Simulation summary

We ran PBEsol on HSE06 geometries on a complex of a Mn atom occupying a Ga lattice site and Li at an interstitial site in wurtzite GaN (charge 0, spin 5/2, about Cs symmetry, nucleus: Ga with 4 N at 1.91 to 1.97 Å, 3.04 Å from the atom with the most spin) (remark: the isotropic part lacks core polarization) and found that its isotropic hyperfine parameter a(⁶⁹Ga) is 10.8 MHz and its b(⁶⁹Ga) (axial hf term, A∥ = a + 2b) is 0.78 MHz.